{"compound": "amorphous InGaZnO4", "system": "Ga atom (bonded to 5 O; to 4 O without the defect; 2.44 Å from the defect) at interstitial H (charge -1; as a hydroxyl; nearest metals Zn at 2.4 Å, Ga at 2.4 Å, Zn at 2.7 Å, In at 3.1 Å and In at 3.3 Å)", "method": "DFT-r2SCAN", "remark": "such values missed their lab check; a learned potential made the glass; metals trap two of the electrons, and in HSE06 such forms are almost never as stable as charge +1; includes a lasting rearrangement of the glass", "quadrupole coupling C_Q of ⁷¹Ga [MHz]": -22.7, "field-gradient asymmetry η": 0.43}